Be17Zr2 (R-3m): calculated and measured properties

Lattice constant a
- calculated, r²SCAN: 7.511 Å
- lab: 7.538 Å (Nb2Be17 type)